Cs2ThI6 (Fm-3m); DFT (r2SCAN); volume: 50 Å³/atom
Ga8Se3S5 (Cm); PET-MAD-S 1.6+D3(BJ) (machine-learned potential); volume: 22 Å³/atom
Zn6La4MgCa (No. 139); hybrid DFT (HSE06); volume: 25 Å³/atom
B20 RuGe (P213); hybrid DFT (HSE06); volume: 14 Å³/atom
FeTaAs (No. 189); hybrid DFT (HSE06) (remark: doubtful: the cell isn't fully relaxed); volume: 15 Å³/atom
NbW2TiO8 (No. 35); PET-OMAD-S (machine-learned potential); volume: 11 Å³/atom
Mg2Zn6Se3STe4 (Fmm2); DFT (PBEsol); volume: 26 Å³/atom
Hf3MgN (No. 63); DFT (PBEsol); volume: 17 Å³/atom
Sc2Y2Sb3Te (No. 65); DFT (r2SCAN); volume: 28 Å³/atom
SnHgAg2S2Te2 (No. 42); PET-OMAD-S (machine-learned potential); volume: 28 Å³/atom
ZnCd5Se6 (No. 157); PET-MAD-S 1.6 (machine-learned potential); volume: 28 Å³/atom
MnPt2Al (P4/mmm); DFT (PBEsol) (remark: not the ground state); volume: 14 Å³/atom